Simulation summary

cubic BaNbO3, -1% biaxial strain in the (001) plane by PBEsol -> average DOS within approximately ±0.2 eV of the Fermi level 0.238 states/eV per atom, strain energy 3.545 meV/atom, mean in-plane stress σ∥ (positive = tensile) -4.151 GPa